Calculated properties

Calculations on an O atom (bonded to 2 Ga and 1 Zn; 3.35 Å from the defect) at interstitial H (charge -1; as H on metal; nearest metals Zn at 1.6 Å, Zn at 1.8 Å, Zn at 2.8 Å, Zn at 3.2 Å and Ga at 3.3 Å) in amorphous gallium-zinc oxide (1:2 Ga:Zn) with DFT (r2SCAN) (remark: not checked against measurements; a learned potential made the glass; usually not the lowest form at this charge; includes a lasting rearrangement of the glass; without the cell's charged background, about 0.2 eV higher per unit of positive charge; with the core hole its sign may differ) yield an initial-state O 1s core-level shift (CLS) from the mean O binding energy in the defect-free film of -0.26 eV and an O 1s binding energy shift in the initial-state approximation, relative to the same atom without the defect of 0.00 eV.